DFT results

formula	symmetry	system	theory	Seebeck coefficient at 900 K and a carrier concentration of 1e+18 cm⁻³ [μV/K]	Seebeck coefficient at 900 K and a carrier concentration of 1e+19 cm⁻³ [μV/K]
MoNiP2	P63/mmc	n-type conduction	HSE06 with spin–orbit coupling	-3	-3